amorphous gallium zinc oxide with an atomic Ga:Zn ratio of 5:1, Ga atom (bonded to 4 O; 3.05 Å from the defect) at interstitial H (charge -1; as a hydroxyl; nearest metals Zn at 2.3 Å, Ga at 2.3 Å, Ga at 2.4 Å, Ga at 2.7 Å and Ga at 3.0 Å) | LAK on r2SCAN geometries (remark: such values missed their lab check; a learned potential made the glass; metals trap two of the electrons; includes a lasting rearrangement of the glass) | NQCC C_Q for Ga-71 -18.0 MHz
a-InGaZnO (In:Ga:Zn = 1:4:1), Ga atom (bonded to 4 O; 3.28 Å from the defect) at an O vacancy (charge 0; the missing O was bonded to 1 In, 1 Ga and 1 Zn; nearest metals Ga at 1.5 Å, In at 1.8 Å, Zn at 2.5 Å, Ga at 3.3 Å and Ga at 3.5 Å) | r2SCAN (remark: such values missed their lab check; a learned potential made the glass) | NQCC C_Q for Ga-71 -19.6 MHz | asymmetry parameter of the nuclear quadrupole interaction 0.73
a-InGaZnO (In:Ga:Zn = 1:2:1), Ga atom (bonded to 5 O; 2.64 Å from the defect) at interstitial H (charge -1; as H on metal; nearest metals Ga at 1.5 Å, Ga at 2.6 Å, Ga at 2.8 Å, Ga at 3.4 Å and Zn at 3.4 Å) | HSE06 on r2SCAN geometries (remark: such values missed their lab check; a learned potential made the glass; usually not the lowest form at this charge; includes a lasting rearrangement of the glass) | NQCC C_Q for Ga-71 -25.4 MHz
amorphous indium gallium oxide with an atomic In:Ga ratio of 1:1, Ga atom (bonded to 4 O at 1.81 to 1.88 Å), no defects, quench #6 | HSE06 on r2SCAN geometries (remark: such values missed their lab check; a learned potential made the glass) | NQCC C_Q for Ga-71 -14.8 MHz
amorphous gallium zinc oxide with an atomic Ga:Zn ratio of 1:1, Ga atom (bonded to 4 O; 3.05 Å from the defect) at an O vacancy (charge +2; the missing O was bonded to 4 Zn; nearest metals Zn at 1.8 Å, Zn at 2.1 Å, Zn at 2.4 Å, Zn at 2.5 Å and Ga at 3.0 Å) | HSE06 on r2SCAN geometries (remark: such values missed their lab check; a learned potential made the glass) | NQCC C_Q for Ga-71 -11.3 MHz
amorphous indium gallium oxide with an atomic In:Ga ratio of 1:5, Ga atom (bonded to 4 O; 2.05 Å from the defect) at an O vacancy (charge 0; the missing O was bonded to 1 In and 2 Ga; nearest metals Ga at 1.6 Å, Ga at 2.1 Å, In at 2.2 Å, Ga at 3.0 Å and Ga at 3.3 Å) | HSE06 on r2SCAN geometries (remark: such values missed their lab check; a learned potential made the glass) | NQCC C_Q for Ga-71 17.3 MHz
amorphous Ga2O3, Ga atom (bonded to 5 O; 3.86 Å from the defect) at interstitial H (charge -1; as H on metal; nearest metals Ga at 1.6 Å, Ga at 2.0 Å, Ga at 2.7 Å, Ga at 2.9 Å and Ga at 2.9 Å) | LAK on r2SCAN geometries (remark: such values missed their lab check; a learned potential made the glass; usually not the lowest form at this charge) | NQCC C_Q for Ga-71 -17.1 MHz
a-InGaZnO (In:Ga:Zn = 2:1:3), Ga atom (bonded to 4 O; 3.95 Å from the defect) at an O vacancy with two H 3.6 and 3.9 Å away (charge +2; as one H on metal and a hydroxyl; the missing O was bonded to 1 In and 3 Zn; the metals nearest to the vacant site are Zn at 1.7 Å, Zn at 2.2 Å, Zn at 2.2 Å, In at 2.5 Å and Zn at 3.0 Å) | LAK on r2SCAN geometries (remark: such values missed their lab check; a learned potential made the glass) | NQCC C_Q for Ga-71 19.9 MHz
amorphous InGaZnO4 of low density (5.53 g/cm³), Ga atom (bonded to 5 O; 2.59 Å from the defect) at two interstitial H from a split H2 (charge 0; as one H on metal and a hydroxyl; the metals nearest to either H are Zn at 1.6 Å, Ga at 2.4 Å, Zn at 2.5 Å, Ga at 2.6 Å and Zn at 2.7 Å) | HSE06 on r2SCAN geometries (remark: such values missed their lab check; a learned potential made the glass; the sign means little, as η is near 1) | NQCC C_Q for Ga-71 16.3 MHz
amorphous indium gallium oxide with an atomic In:Ga ratio of 1:2, Ga atom (neighbours O at 1.84, 1.94, 1.95 and 2.01 Å; H at 1.64 Å; nearest metal Ga at 3.06 Å; 1.64 Å from the defect) at an O vacancy holding one H (charge +1; as H on metal; the missing O was bonded to 1 In and 2 Ga; nearest metals Ga at 1.9 Å, In at 2.2 Å, Ga at 2.3 Å, Ga at 3.1 Å and Ga at 3.7 Å) | r2SCAN (remark: such values missed their lab check; a learned potential made the glass; the sign means little, as η is near 1) | NQCC C_Q for Ga-71 -6.1 MHz | asymmetry parameter of the nuclear quadrupole interaction 0.96
amorphous gallium zinc oxide with an atomic Ga:Zn ratio of 2:1, Ga atom (neighbours O at 1.78, 1.80 and 1.80 Å; nearest metal Zn at 2.99 Å; 2.55 Å from the defect) at an O vacancy (charge +2; the missing O was bonded to 3 Ga and 1 Zn; nearest metals Ga at 2.4 Å, Ga at 2.4 Å, Ga at 2.5 Å, Zn at 2.7 Å and Zn at 3.0 Å) | r2SCAN (remark: such values missed their lab check; a learned potential made the glass; includes a lasting rearrangement of the glass) | NQCC C_Q for Ga-71 56.8 MHz | asymmetry parameter of the nuclear quadrupole interaction 0.40
amorphous In-Ga oxide (In:Ga = 2:1), Ga atom (bonded to 4 O; 3.10 Å from the defect) at interstitial H (charge -1; as H on metal; nearest metals In at 1.9 Å, In at 2.3 Å, Ga at 3.0 Å, Ga at 3.1 Å and In at 3.2 Å) | LAK on r2SCAN geometries (remark: such values missed their lab check; a learned potential made the glass; usually not the lowest form at this charge) | NQCC C_Q for Ga-71 21.9 MHz
a-InGaZnO (In:Ga:Zn = 1:3:6), Ga atom (bonded to 4 O at 1.84 to 1.89 Å), no defects, quench #5 | HSE06 on r2SCAN geometries (remark: such values missed their lab check; a learned potential made the glass) | NQCC C_Q for Ga-71 21.6 MHz
amorphous gallium zinc oxide with an atomic Ga:Zn ratio of 1:2, Ga atom (bonded to 4 O; 3.80 Å from the defect) at an O vacancy holding two H (charge 0; as two H on metals; the missing O was bonded to 1 Ga and 3 Zn; nearest metals Zn at 2.0 Å, Ga at 2.2 Å, Zn at 2.3 Å, Zn at 2.3 Å and Ga at 3.3 Å) | r2SCAN (remark: such values missed their lab check; a learned potential made the glass) | NQCC C_Q for Ga-71 -15.0 MHz | asymmetry parameter of the nuclear quadrupole interaction 0.55
a-InGaZnO (In:Ga:Zn = 1:3:2), Ga atom (bonded to 4 O; 3.79 Å from the defect) at an O vacancy (charge +2; the missing O was bonded to 2 Ga; nearest metals Ga at 1.6 Å, Ga at 2.7 Å, Zn at 2.8 Å, Ga at 3.1 Å and In at 3.5 Å) | r2SCAN (remark: such values missed their lab check; a learned potential made the glass; includes a lasting rearrangement of the glass) | NQCC C_Q for Ga-71 9.2 MHz | asymmetry parameter of the nuclear quadrupole interaction 0.74
a-InGaZnO (In:Ga:Zn = 3:2:1), Ga atom (bonded to 4 O; to 5 O without the defect; 2.32 Å from the defect) at an O vacancy with one H 2.4 Å away (charge -1; as H on metal; the missing O was bonded to 1 In, 1 Ga and 2 Zn; the metals nearest to the vacant site are In at 1.7 Å, In at 1.9 Å, Ga at 2.5 Å, In at 2.5 Å and In at 3.4 Å) | LAK on r2SCAN geometries (remark: such values missed their lab check; a learned potential made the glass; it may ionize in a larger cell; metals trap two of the electrons, and in HSE06 such forms are almost never as stable as charge +1) | NQCC C_Q for Ga-71 -22.1 MHz